We ran RPBE//rev-vdW-DF2 on the decomposition of MoO(OH)Cl2* into MoO2Cl2* and H* over the Mo/Si-terminated (110) facet of MoSi2 in its tetragonal phase and found that its activation energy (E_a) relative to the adsorbed reactant state is 0.82 eV.

When the reaction O2* → 2 O* on Ir(100) is calculated with optB88-vdW//rev-vdW-DF2 (remark: the same calculation in rev-vdW-DF2 missed its lab check; it probably has a faster way to split), the activation energy (E_a) relative to the adsorbed reactant state is 0.06 eV and the E_TS relative to the gas-phase reactant is -1.96 eV.

When the reaction CH3OH* → CH3* + OH* on Ru(10-15) precovered with 2.2 tmm per nm² (1.35 nm² cell, tmm: trimethylenemethane) is calculated with r2SCAN+rVV10//rev-vdW-DF2 (remark: the same calculation in rev-vdW-DF2 missed its lab check on clean surfaces' barriers; the layer rearranges into a lower form than its reference; the layer has a lower arrangement that the search missed; counts from the reactant's rearranged layer; the search may have missed a lower arrangement of the layer), the activation energy (E_a) relative to the adsorbed reactant state is 1.52 eV.

When the elementary step CHCC* → CH* + C2* on Ti5Si3(0001) with mixed Si/Ti termination is calculated with RPBE//rev-vdW-DF2 (remark: the program warned about an electronic state), the activation energy (E_a) relative to the adsorbed reactant state is 1.48 eV.